| formula | space group | system | method | remark | result |
|---|---|---|---|---|---|
| (101̄0) Ti₆In₂O surface | P3̄m1 | 15.2 Å thin film | DFT (PBEsol) | - | surface energy 1.79 J m-2 |
| TiNb₂Mo₆ | P1̄ | - | DFT (PBEsol) | without LO-TO splitting | maximum zone-center phonon frequency (no LO-TO splitting) 268 1/cm |
| Al5P2As2Sb | Cm | - | r2SCAN meta-GGA | doubtful | m_e* 0.33 m₀ |
| (110) Sc₂PtSn surface | P4/mmm | 6.9 Å thin film | r2SCAN meta-GGA | - | theoretical bandgap 0.00 eV |